Simulation summary

We ran DFT (r2SCAN) on TlAgS in Pnma, #62 and found that its mean atomic volume is 24 A^3/atom.
We ran DD-RSH-CAM with spin-orbit coupling on Ra2SiO4 in P-3m1 and found that its offset of the lowest direct gap above the band gap calculated with DD-RSH-CAM is 0.00 eV.
When Cs$_2$InPO$_4$ in P2$_1$3, #198 is calculated with hybrid DFT (HSE06), the mean atomic volume is 22 A^3/atom.
We ran DFT (r2SCAN) on RbSr$_{10}$SnSb$_9$ in Iba2, #45 (temperature: 300) and found that its proportion of heat-carrying phonon scattering due to four-phonon interactions in an r2SCAN BTE calculation at room temperature is 11.9 % and its r2SCAN BTE mean free path Λ$_{50}$ at 50% thermal conductivity accumulation at room temperature is 13.2 nm.
When Mg$_2$OsH$_6$ in Fm$\bar{3}$m, #225 is calculated with DFT (r2SCAN), the net magnetic moment μ is 0.0 μB/atom.
We ran r2SCAN+rVV10 on a (01$\bar{1}$3)-oriented surface of Be$_2$HgP$_2$ in P$\bar{3}$m1, #164 and found that its surface energy γ is 0.5 J/m^2.
When molybdenum trioxide (MoO$_3$) in P6$_3$/m, #176 is calculated with DFT (r2SCAN), the ρ is 3.88 g/cm^3, the decomposition energy (negative if stable) is 45 meV/atom and the cohesion energy is 5.56 eV atom⁻¹. Experiment gives MoO3 (orthorhombic, Pnma) a density of 4.71 g/cm³ and a cohesive energy of 2136 kJ/mol (atomization energy at 0 K).
We ran DFT (r2SCAN) on Nb6C5H in C2/m and found that its shear modulus of elasticity is 165 GPa and its tensile modulus is 409 GPa.
When Ag$_2$InAlTe$_4$ in Pc, #7 is calculated with DFT (r2SCAN), the ρ is 5.56 g/cm^3, the decomposition energy (negative if stable) is 4 meV/atom and the cohesion energy is 3.00 eV atom⁻¹.
When HfNb$_{11}$In$_2$Sb$_2$ in Fmm2, #42 is calculated with DFT (r2SCAN), the ρ is 9.23 g/cm^3, the decomposition energy (negative if stable) is 40 meV/atom, the cohesion energy is 5.63 eV atom⁻¹ and the DOS at the Fermi level is 1.39 per eV per atom.
We ran DFT (r2SCAN) on K$_4$Ni$_3$Si$_{12}$P$_8$ in Pm$\bar{3}$n, #223 and found that its theoretical minimum direct band gap is 0.44 eV.
When the (102) surface of Rb2HfO3 in P21 is calculated with DFT (r2SCAN), the surface energy γ is 0.5 J/m^2.
We ran PBEsol, with HSE06's band energies on CdZnSeS in R3m, #160 and found that its acoustic-phonon resistivity share ρ$_{ac}$/ρ for electrons (nearest 5%) is 0.00 %, its electron transport relaxation time τ$_e$ is 56 fs, its electron mobility μ$_e$ along the most favorable axis, from full electron–phonon matrix elements is 590 cm²/(V s), its abs(S) at n$_e$ = 10¹⁸ cm⁻³ (same model) is 220 μV/K, its conduction-band density-of-states mass from the HSE06 band structure is 0.15 m₀ and its ab-plane electron mobility μ$_e$ for tetragonal, trigonal or hexagonal symmetry is 590 cm²/(V s).
When KNbSe$_2$ in P6$_3$/mmc, #194 is calculated with G₀W₀@r2SCAN, with spin-orbit coupling where it matters, averaged at 300 K, over all directions, the average electron effective mass m$_e$* from G0W0 is 0.68 m₀.
We ran first-order quasi-harmonic phonons in HSE06 (with r2SCAN's k-mesh correction) on Mg$_4$P$_6$ON$_{12}$ in I$\bar{4}$3m, #217 and found that its largest principal thermal expansion coefficient α$_{max}$ (HSE06, 300 K) is 3.3 ×10⁻⁶ K⁻¹ and its largest absolute linear thermal expansion coefficient at room temperature (HSE06) is 3.3 ×10⁻⁶ K⁻¹.
When Co$_2$Pd$_3$O$_9$ in P$\bar{1}$, #2 is calculated with DFT (r2SCAN), the mean atomic volume is 10 A^3/atom.